HfZrPtS6 (Cm) / LDA (remark: doubtful: it includes the strain energy of another functional's geometry) / formation energy per atom: -1.2 eV per atom